Calculated properties

With PBEsol on HSE06 geometries, we obtain for Be on Al's site in α-Al2O3 (R-3c) (charge +2, spin 3/2, about C3 symmetry, nucleus: O with 4 Al at 1.87 to 2.03 Å, 2.47 Å from the atom with the most spin, mean of 3 alike) a ¹⁷O A<sub>iso</sub> of -4.21 MHz, an electron–nuclear dipolar coupling constant T for ¹⁷O (A∥ = A<sub>iso</sub> + 2T) of -9.15 MHz, a ¹⁷O quadrupolar coupling constant C<sub>Q</sub> of -1.27 MHz and a Voronoi atomic spin population ρ of 0.169 electrons.
With hybrid DFT (HSE06), we obtain for Hf-site La in hafnon (HfSiO<sub>4</sub>) (charge +1, spin 1, about C1 symmetry, nucleus: O with 1 Si at 1.65 Å and 2 Hf at 2.16 to 2.29 Å, 2.26 Å from the atom with the most spin) (remark: the defect's images may have set the spin's place) a ¹⁷O A<sub>iso</sub> of -26.1 MHz, an electron–nuclear dipolar coupling constant T for ¹⁷O (A∥ = A<sub>iso</sub> + 2T) of -26.2 MHz, a ¹⁷O quadrupolar coupling constant C<sub>Q</sub> of 3.84 MHz, an electric field gradient asymmetry parameter of 0.78, a Voronoi atomic spin population ρ of 0.311 electrons and a s-projected spin magnetization within the atom's PAW sphere of 0.009 electrons.
With r2SCAN on HSE06 geometries, we obtain for Ba on Hf's site next to interstitial H in monoclinic HfO2 (P21/c) (charge 0, spin 1/2, about C1 symmetry, nucleus: O with 3 Hf at 2.05 to 2.12 Å, 2.65 Å from the atom with the most spin) (remark: this charge is never the stable one; in a test radical the isotropic part was over 25% off the all-electron value) a ¹⁷O A<sub>iso</sub> of -8.34 MHz and an electron–nuclear dipolar coupling constant T for ¹⁷O (A∥ = A<sub>iso</sub> + 2T) of -5.25 MHz.
Calculations on Ga-site Tc in beta-Ga<sub>2</sub>O<sub>3</sub> (C2/m, monoclinic) (charge +3, spin 1/2, on the Ga site with 4 O at a mean 1.84 Å, about Cs symmetry, nucleus: O with 1 Tc at 1.75 Å and 1 Ga at 2.18 Å, 1.75 Å from the atom with the most spin) with DD-PBE0 on HSE06 geometries yield a ¹⁷O A<sub>iso</sub> of -3.08 MHz, an electron–nuclear dipolar coupling constant T for ¹⁷O (A∥ = A<sub>iso</sub> + 2T) of -12.5 MHz, a ¹⁷O quadrupolar coupling constant C<sub>Q</sub> of 3.41 MHz and a Voronoi atomic spin population ρ of 0.048 electrons.
Calculations on Ti-site Ga paired with a vacant O site in rutile TiO<sub>2</sub> (charge 0, spin 1/2, about C1 symmetry, nucleus: O with 3 Ti at 1.85 to 2.02 Å, 2.02 Å from the atom with the most spin) with PBEsol on HSE06 geometries (remark: the defect's images may have set the spin's place) yield a ¹⁷O A<sub>iso</sub> of 4.24 MHz, an electron–nuclear dipolar coupling constant T for ¹⁷O (A∥ = A<sub>iso</sub> + 2T) of -2.03 MHz, a ¹⁷O quadrupolar coupling constant C<sub>Q</sub> of 0.92 MHz and a Voronoi atomic spin population ρ of 0.012 electrons.
With hybrid DFT (HSE06), we obtain for Ge-site Cr in rutile GeO<sub>2</sub> (charge -1, spin 3/2, about D2h symmetry, nucleus: O with 2 Ge at 1.84 Å and 1 Cr at 1.96 Å, 1.96 Å from the atom with the most spin, mean of 2 alike) a ¹⁷O A<sub>iso</sub> of 4.68 MHz, an electron–nuclear dipolar coupling constant T for ¹⁷O (A∥ = A<sub>iso</sub> + 2T) of -0.88 MHz, a ¹⁷O quadrupolar coupling constant C<sub>Q</sub> of 7.32 MHz, an electric field gradient asymmetry parameter of 0.39, a Voronoi atomic spin population ρ of 0.019 electrons and a s-projected spin magnetization within the atom's PAW sphere of -0.002 electrons.
Calculations on a vacancy of O next to a vacancy of Y in cubic Y2O3 (Ia-3) (charge -2, spin 1/2, on the Y site with 6 O at a mean 2.28 Å, about C1 symmetry, nucleus: O with 4 Y at 2.25 to 2.35 Å, 2.35 Å from the atom with the most spin) with DD-PBE0 on HSE06 geometries yield a ¹⁷O A<sub>iso</sub> of -11.6 MHz, an electron–nuclear dipolar coupling constant T for ¹⁷O (A∥ = A<sub>iso</sub> + 2T) of -2.62 MHz, a ¹⁷O quadrupolar coupling constant C<sub>Q</sub> of 0.50 MHz and a Voronoi atomic spin population ρ of 0.044 electrons.
With r2SCAN on HSE06 geometries, we obtain for Pt on Zr's site in monoclinic ZrO2 (P21/c) (charge +2, spin 1, about C1 symmetry, nucleus: O with 1 Pt at 1.93 Å and 2 Zr at 2.12 to 2.20 Å, 2.66 Å from the atom with the most spin) (remark: a lower, rearranged state exists; in a test radical the isotropic part was over 25% off the all-electron value) a ¹⁷O A<sub>iso</sub> of -7.93 MHz and an electron–nuclear dipolar coupling constant T for ¹⁷O (A∥ = A<sub>iso</sub> + 2T) of -8.51 MHz.
With r2SCAN on HSE06 geometries, we obtain for O-site C paired with Hf-site Si in ordered Hf<sub>0.5</sub>Zr<sub>0.5</sub>O<sub>2</sub> (Pc, monoclinic) (polar orthorhombic phase, Hf and Zr in alternate (001) planes, charge +1, spin 1/2, on the O site with 2 Hf and 1 Zr at a mean 2.11 Å, about C1 symmetry, nucleus: O with 1 Si at 1.66 Å and 2 Zr at 2.10 to 2.20 Å, 2.76 Å from the atom with the most spin) (remark: in a test radical the isotropic part was over 25% off the all-electron value) a ¹⁷O A<sub>iso</sub> of -13.4 MHz and an electron–nuclear dipolar coupling constant T for ¹⁷O (A∥ = A<sub>iso</sub> + 2T) of -4.59 MHz.
Calculations on Mg-site B paired with Mg-site Ti in periclase (MgO) (charge -1, spin 1, about Cs symmetry, nucleus: O with 5 Mg at 1.96 to 2.06 Å, 4.79 Å from the atom with the most spin) with r2SCAN on HSE06 geometries (remark: in a test radical the isotropic part was over 25% off the all-electron value) yield a ¹⁷O A<sub>iso</sub> of -28.1 MHz and an electron–nuclear dipolar coupling constant T for ¹⁷O (A∥ = A<sub>iso</sub> + 2T) of -3.70 MHz.
Calculations on Ti-site vanadium in tetragonal SrTiO<sub>3</sub> (charge -1, spin 1, about C1 symmetry, nucleus: O with 1 Ti at 1.93 Å, 1 V at 1.96 Å and 4 Sr at 2.68 to 2.81 Å, 1.96 Å from the atom with the most spin) with hybrid DFT (HSE06) (remark: some of the distortion may be the host's own) yield a ¹⁷O A<sub>iso</sub> of 3.43 MHz, an electron–nuclear dipolar coupling constant T for ¹⁷O (A∥ = A<sub>iso</sub> + 2T) of -1.71 MHz, a ¹⁷O quadrupolar coupling constant C<sub>Q</sub> of -1.40 MHz, an electric field gradient asymmetry parameter of 0.65, a Voronoi atomic spin population ρ of 0.012 electrons and a s-projected spin magnetization within the atom's PAW sphere of -0.001 electrons.
Calculations on Ru on Zn's site in wurtzite ZnO (P63mc) (charge 0, spin 2, about Cs symmetry, nucleus: O with 3 Zn at 1.95 to 1.98 Å and 1 Ru at 2.08 Å, 2.08 Å from the atom with the most spin, mean of 2 alike) with PBEsol on HSE06 geometries yield a ¹⁷O A<sub>iso</sub> of -9.78 MHz, an electron–nuclear dipolar coupling constant T for ¹⁷O (A∥ = A<sub>iso</sub> + 2T) of -1.24 MHz, a ¹⁷O quadrupolar coupling constant C<sub>Q</sub> of 0.50 MHz and a Voronoi atomic spin population ρ of 0.210 electrons.